First-principles data

HSE gives the (100) face of ZnSe (#59) (t<sub>film</sub> = 6.0 Å) a surface energy of 0.35 J/m2. Experimentally, ZnSe (F-43m) has a surface energy of 0.6 J/m² ((110) face, fracture energy, fracture experiments).
r²SCAN predicts that an In<sub>Sn</sub> center (site 3 of 3) in Ni<sub>5</sub>Sn<sub>7</sub> (#107) (sublattice concentration 1/21) has a density of states within about 0.4 eV of the Fermi level of 0.394 states/eV per atom.